Formula, Space group, Method, Permittivity at 633 nm (ε1), Permittivity at 633 nm (ε2)
Au4PdZn, C2/m, r2SCAN meta-GGA, -11, 12
Al4BaSr2, Immm, r2SCAN meta-GGA, -1.8, 9.4
BaCa2La, R3m, r2SCAN meta-GGA, -6.6, 15
NbSi10W4, I4/mmm, r2SCAN meta-GGA, 23, 7.9
Hf4STe5, C2/m, r2SCAN+rVV10, 9.9, 24
Ta3Nb4Mo4, C2/m, r2SCAN meta-GGA, -5.3, 26
LiThPdGe2, I-4m2, r2SCAN meta-GGA, 4.5, 18
BaB6, Pm-3m, r2SCAN meta-GGA, 12, 3.0
SrY3Co, Pm-3m, r2SCAN meta-GGA, -4.0, 18
CuPt4Sn3Sr2, P-4m2, r2SCAN meta-GGA, -5.6, 9.7
Ir7Si6Ti4, Im-3m, r2SCAN meta-GGA, 18, 28
AuSnTe4, P2/m, r2SCAN+rVV10, 4.1, 14
CaLaN2Rh2, P-4m2, r2SCAN meta-GGA, 1.8, 12
BCo4Gd, P6/mmm, r2SCAN meta-GGA, -2.4, 24
GeRhSi2Sr, I4mm, r2SCAN meta-GGA, -7.8, 12
Ti2Nb6Ru, C2/m, r2SCAN meta-GGA, -4.5, 29
AsP2Y3, P-3m1, r2SCAN meta-GGA, 7.9, 9.9
AgNiTi, I4mm, r2SCAN meta-GGA, 11, 17
IrLaZn11, C2/m, r2SCAN meta-GGA, -6.1, 21
Ca4GePt3, Pmm2, r2SCAN meta-GGA, 2.4, 15
AuCu2Ti, F-43m, r2SCAN meta-GGA, -1.7, 15
HfMn2B2, I4/mmm, r2SCAN meta-GGA, 11, 28
Rh4Sn3Y2, Cmce, r2SCAN meta-GGA, -0.21, 19
BiRh2SnSr, P4/nmm, r2SCAN meta-GGA, -3.1, 12
MgNi3Sn2, P6/mmm, r2SCAN meta-GGA, -3.7, 13
Ge2NRu2Sr2, C2/m, r2SCAN meta-GGA, 1.6, 17
CaGaSn2, I4/mmm, r2SCAN meta-GGA, -16, 41
HgNaPd, Imma, r2SCAN meta-GGA, -8.5, 14
CuGeZr, Pnma, r2SCAN meta-GGA, 7.2, 20
AuIn2Sc, I4/mmm, r2SCAN meta-GGA, -14, 25
CaGa5Pt2, Immm, r2SCAN meta-GGA, -7.0, 26
MnNi2, I41/amd, r2SCAN meta-GGA, -1.7, 23